DFT results

We ran RPBE on GeHf2N4 [P21/m] (remark: doubtful) and found that its hole mass (harmonic mean over directions) is 1.384 m_e.